1. BaAg2SiTeS3 (space group P1): r2SCAN + spin-orbit coupling valence-band spin splitting 2 meV, linear-in-k valence-band spin-splitting parameter 0.08 eV Å, magnitude of the conduction-band spin splitting 0.00 meV, linear spin-splitting coefficient of the conduction band 0.07 eV Å
2. lanthanum nitride (space group F-43m, No. 216): r2SCAN + spin-orbit coupling valence-band spin splitting 0.00 meV, magnitude of the conduction-band spin splitting 0.00 meV
3. C6H6ClN5 (space group P21): r2SCAN + spin-orbit coupling valence-band spin splitting 0.00 meV, magnitude of the conduction-band spin splitting 0.00 meV
4. Rb4AuICl2 (space group P2/m, No. 10): r2SCAN + spin-orbit coupling valence-band spin splitting 0.00 meV, linear-in-k valence-band spin-splitting parameter 0.00 eV Å, magnitude of the conduction-band spin splitting 0.00 meV, linear spin-splitting coefficient of the conduction band 0.00 eV Å
5. (HCl)(HI) (space group Cm): r2SCAN + spin-orbit coupling valence-band spin splitting 0.00 meV, linear-in-k valence-band spin-splitting parameter 0.08 eV Å, magnitude of the conduction-band spin splitting 3 meV, linear spin-splitting coefficient of the conduction band 0.08 eV Å
6. CsCuF6 (space group R-3m, No. 166): r2SCAN + spin-orbit coupling valence-band spin splitting 0.00 meV, linear-in-k valence-band spin-splitting parameter 0.00 eV Å, magnitude of the conduction-band spin splitting 0.00 meV, linear spin-splitting coefficient of the conduction band 0.00 eV Å
7. C6H6NO6P (space group P2_1, No. 4): r2SCAN + spin-orbit coupling valence-band spin splitting 0.00 meV, magnitude of the conduction-band spin splitting 0.00 meV
8. K2CaHgF6 (space group P2_1/c, No. 14): r2SCAN + spin-orbit coupling valence-band spin splitting 0.00 meV, linear-in-k valence-band spin-splitting parameter 0.00 eV Å, magnitude of the conduction-band spin splitting 0.00 meV, linear spin-splitting coefficient of the conduction band 0.00 eV Å
9. PaIrS4 (space group Cccm): r2SCAN + spin-orbit coupling valence-band spin splitting 0.00 meV, linear-in-k valence-band spin-splitting parameter 0.00 eV Å, magnitude of the conduction-band spin splitting 0.00 meV, linear spin-splitting coefficient of the conduction band 0.00 eV Å
10. K2ZnCr4O14·2H2O (space group P-1, No. 2): r2SCAN + spin-orbit coupling valence-band spin splitting 0.00 meV, linear-in-k valence-band spin-splitting parameter 0.00 eV Å, magnitude of the conduction-band spin splitting 0.00 meV, linear spin-splitting coefficient of the conduction band 0.00 eV Å
11. Hf3Ni4Sb4 (space group I-42m): r2SCAN + spin-orbit coupling valence-band spin splitting 9 meV, linear-in-k valence-band spin-splitting parameter 0.21 eV Å, magnitude of the conduction-band spin splitting 7 meV
12. Sn3I4Br2 (space group P-3m1): r2SCAN + spin-orbit coupling valence-band spin splitting 0.00 meV, linear-in-k valence-band spin-splitting parameter 0.00 eV Å, magnitude of the conduction-band spin splitting 0.00 meV, linear spin-splitting coefficient of the conduction band 0.00 eV Å
13. Cd2SiAs4 (space group Pnma): r2SCAN + spin-orbit coupling valence-band spin splitting 0.00 meV, linear-in-k valence-band spin-splitting parameter 0.00 eV Å, magnitude of the conduction-band spin splitting 0.00 meV, linear spin-splitting coefficient of the conduction band 0.00 eV Å
14. SrLaO2Br (space group Cmcm, No. 63): r2SCAN + spin-orbit coupling valence-band spin splitting 0.00 meV, linear-in-k valence-band spin-splitting parameter 0.00 eV Å, magnitude of the conduction-band spin splitting 0.00 meV, linear spin-splitting coefficient of the conduction band 0.00 eV Å
15. La3MgAlTe7 (space group P6_3, No. 173): r2SCAN + spin-orbit coupling valence-band spin splitting 6 meV, linear-in-k valence-band spin-splitting parameter 0.15 eV Å, magnitude of the conduction-band spin splitting 13 meV
16. Na2TiSe3 (space group P2_1/m, No. 11): r2SCAN + spin-orbit coupling valence-band spin splitting 0.00 meV, linear-in-k valence-band spin-splitting parameter 0.00 eV Å, magnitude of the conduction-band spin splitting 0.00 meV, linear spin-splitting coefficient of the conduction band 0.00 eV Å
17. Ta3SeBr4Cl3 (space group P3m1, No. 156): r2SCAN + spin-orbit coupling valence-band spin splitting 20 meV, linear-in-k valence-band spin-splitting parameter 0.09 eV Å, magnitude of the conduction-band spin splitting 9 meV, linear spin-splitting coefficient of the conduction band 0.10 eV Å
18. Cs2Na2ThO4 (space group C2/m): r2SCAN + spin-orbit coupling valence-band spin splitting 0.00 meV, linear-in-k valence-band spin-splitting parameter 0.00 eV Å, magnitude of the conduction-band spin splitting 0.00 meV, linear spin-splitting coefficient of the conduction band 0.00 eV Å
19. Na3Ca2PaO6 (space group C2/m): r2SCAN + spin-orbit coupling valence-band spin splitting 0.00 meV, linear-in-k valence-band spin-splitting parameter 0.00 eV Å, magnitude of the conduction-band spin splitting 0.00 meV, linear spin-splitting coefficient of the conduction band 0.00 eV Å
20. CuScSnS4 (space group Imma, No. 74): r2SCAN + spin-orbit coupling valence-band spin splitting 0.00 meV, linear-in-k valence-band spin-splitting parameter 0.00 eV Å, magnitude of the conduction-band spin splitting 0.00 meV, linear spin-splitting coefficient of the conduction band 0.00 eV Å
21. lead sulfide (space group Pnma, No. 62): r2SCAN + spin-orbit coupling valence-band spin splitting 0.00 meV, linear-in-k valence-band spin-splitting parameter 0.00 eV Å, magnitude of the conduction-band spin splitting 0.00 meV, linear spin-splitting coefficient of the conduction band 0.00 eV Å
22. Rb2KOBr (space group P4/mmm, No. 123): r2SCAN + spin-orbit coupling valence-band spin splitting 0.00 meV, linear-in-k valence-band spin-splitting parameter 0.00 eV Å, magnitude of the conduction-band spin splitting 0.00 meV, linear spin-splitting coefficient of the conduction band 0.00 eV Å
23. K3SbSe3 (space group P2_13, No. 198): r2SCAN + spin-orbit coupling valence-band spin splitting 30 meV, linear-in-k valence-band spin-splitting parameter 0.27 eV Å, magnitude of the conduction-band spin splitting 6 meV, linear spin-splitting coefficient of the conduction band 0.11 eV Å
24. Li2GeTeO6 (space group R3, No. 146): r2SCAN + spin-orbit coupling valence-band spin splitting 1 meV, magnitude of the conduction-band spin splitting 0.00 meV